Task: estimate the r²SCAN result for tetragonal (P42/nmc) Hf0.5Zr0.5O2 with Si on 3.12% of the cation sites and Ce on 3.12% of the cation sites (stress-free, one quasi-random Hf15Zr15SiCeO64 cell) (remark: the same calculation in r2SCAN+rVV10 missed its lab check; the tetragonal cell is distorted, and is tetragonal only on average).
Answer: energy relative to the polar o-phase (Pca2_1) -4.7 meV per formula unit

Q: What does HISS + transition-state theory with r2SCAN prefactors give for an O vacancy in amorphous In-Nb oxide (In:Nb = 5:1) (mean over sites) (remark: a learned potential made the glass; not checked against measurements; leaves out hops that are too fast for the theory, which lowers the mean)?
A: The log10(k/s⁻¹) for the lowest-barrier vacancy jump at 100 °C, q = +2 is 4.1, the log10(k/s⁻¹) for the lowest-barrier vacancy jump at 250 °C, q = +2 is 6.0 and the log10(k/s⁻¹) for the lowest-barrier vacancy jump at 400 °C, q = +2 is 7.5.

Q: What does r2SCAN-D4//ωB97X-D3(BJ) give for the reactant complex of the gas-phase protolysis TaH3Cp2 + HCl → TaH3CpCl + CpH (singlet) (remark: not checked against measurements)?
A: The ΔH_298 with respect to the isolated reactants is -33.8 kJ mol⁻¹.

Task: estimate the ωB97X-D3(BJ) result for the transition state of the gas-phase protolysis MoH2(EtCp)2 + CH3OH → MoH2(CH3O)(EtCp) + EtCpH (singlet path; EtCpH: 1-ethylcyclopentadiene).
Answer: d(H–C) of the forming bond 1.34 Å and Mayer bond order between the bond-forming H and C atoms 0.55

Q: What does PBEsol ΔSCF on r2SCAN+rVV10 geometries give for a Zn atom (in C2H5Zn; bonded to C, and to 3 Ta of the surface) of reacted ZnEt2 (split into C2H5Zn (on Ta) and C2H5 (on Ta)) on bare (110)-oriented tantalum surface (surface coverage 0.81 nm⁻²) (remark: its lab check passed, but had no case like this; its calibration, in a metal, may not carry over; other products may be lower)?
A: The Zn 2p3/2 binding energy (referenced to the Fermi level, calibrated to one measured line) is 1021.13 eV.

Q: What does DD-PBE0 on HSE06 geometries give for a Ga–vacancy defect pair (Ga_Al–V_Al) in theta-aluminum oxide (charge -2, spin 1/2, on the Al site with 4 O at a mean 1.77 Å and the Al site with 4 O at a mean 1.77 Å, about C1 symmetry, nucleus: Al with 6 O at 1.84 to 1.97 Å, part of the defect, 3.54 Å from the atom with the most spin)?
A: The quadrupole coupling constant CQ(²⁷Al) is 5.73 MHz and the Voronoi atomic spin population ρ is 0.000 electrons.

Q: What does r2SCAN+rVV10 give for the band of the symmetric Si-C stretch of CH3 bonded to Si (mixed with the symmetric Si-O stretch of O bonded to two Si; one mode per cell) at the reacting site before the step O-SiMe3* + ZrCp(NMe2)3 → O-Zr(C5H5)(NMe2)2* + SiMe3(NMe2) (earlier: SiMe3(NMe2) binds at O-H and loses NMe2 as HNMe2) on α-cristobalite SiO2(101) with 4.9 single silanols per nm² (1.6 nm² cell) (remark: less sure, as it couples to atoms that were held)?
A: The contrib. of named motion to band is 72 %.

Task: estimate the RPBE result for diffusion of the pair of substitutional P and a vacancy on Si sites along the Σ11 (113)[1-10] symmetric tilt grain boundary in fluorite CoSi2 (remark: not checked against measurements).
Answer: defect segregation energy with respect to bulk CoSi2 (negative = bound) -1.31 eV

Q: What does TASK give for a Se vacancy near the interface of amorphous Al2O3 on monolayer WSe2 (depth 1.5 Å in the WSe2 monolayer from interface 2, 3 W neighbours) (remark: one site in one model; one charge is only metastable; not converged with the cell's size; the same calculation in HSE06 missed its lab check)?
A: The Fermi level at the -1/-2 charge-state crossover, relative to the monolayer WSe2 VBM is 1.86 eV.

Task: estimate the r²SCAN result for vacancy-mediated migration of La in hexagonal molybdenum monocarbide [P-6m2] (Mo-site substitutional–vacancy pair, vacancy also on the Mo site) (remark: not checked against measurements; activation energies built on it missed their lab check).
Answer: barrier to long-range 3D migration 4.42 eV and peak energy of the highest impurity–vacancy exchange step, measured from the most strongly bound impurity–vacancy pair 0.69 eV

Q: What does PBEsol (partly with r2SCAN force constants) + T-matrix give for Ir on Si's site in zinc-blende GeSi [F-43m] (ordered model, charge +1) (remark: not checked against measurements; from a small supercell, whose images affect the defect strongly; the real, disordered material conducts heat much less well)?
A: The minimum resonant phonon-scattering frequency, sharp or broad, from the phase shifts δ(ω) is 1.8 THz.

Q: What does rev-vdW-DF2//r2SCAN+rVV10 give for SiMe3Cl adsorbed on GaN(10-10), with one F on each top Ga and one H on each top N (molecular adsorption, coverage 1.01 nm⁻²) (remark: not checked against measurements; at best metastable, as a reacted form is lower in r2SCAN+rVV10)?
A: The E_slab+ads − E_slab − E_ads,free is -0.55 eV.

Task: estimate the r²SCAN result for a Ga atom (bonded to 4 O; 3.96 Å from the defect) at an O vacancy (charge 0; the missing O was bonded to 2 Ga; nearest metals Ga at 1.7 Å, Ga at 1.7 Å, Zn at 2.7 Å, Ga at 2.9 Å and Zn at 3.1 Å) in a-InGaZnO (In:Ga:Zn = 1:4:1) (remark: not checked against measurements; a learned potential made the glass; with the core hole its sign may differ).
Answer: initial-state contribution to the Ga 1s binding energy shift from the average over Ga atoms in the defect-free film 0.01 eV and initial-state Ga 1s core-level shift (CLS) from the same atom's binding energy in the pristine structure 0.04 eV

Q: What does r2SCAN on r2SCAN+rVV10 geometries give for the reaction Mg-O + NH3 → Mg-NH2 + H-O of one molecule with one Mg-O bond in CaMgSi2O6 in non-crystalline form (typical Mg–O bond of 1.96 Å, with 4 O around the attacked Mg and 1 Si, 1 Mg and 1 Ca on the leaving O, at angles of 104° and 127° to the bond) (remark: barely checked against measurements; a learned potential made the glass; other bonds change too; probably about 0.2 eV too low, to judge by coupled cluster on molecules; the search is unsure in glasses with a metal; the attacked bond doesn't fully break)?
A: The TS energy (relative to the isolated molecule and bare glass) is 1.98 eV.

Task: estimate the HSE06 on r2SCAN+rVV10 geometries result for planar-constrained hexagonal h-GaN with 16.7% of the cations replaced by In (epitaxially strained to the (0001) plane of the wurtzite phase at -3% biaxial strain, single Ga40In8N48 SQS) (remark: this method missed its lab check).
Answer: calculated bandgap (counting any defect levels) 2.28 eV

Task: estimate the rev-vdW-DF2//r2SCAN+rVV10 result for the reaction H* + H* → H2(g) (recombinative desorption) at two bonded surface atoms (Ga-H and Sb-H) on otherwise bare GaSb(110) (cell cross-section 1.58 nm² parallel to the surface) (remark: r2SCAN+rVV10 missed its lab check on barriers).
Answer: Ea 1.04 eV and Eb,rev referenced to the adsorbed products 1.27 eV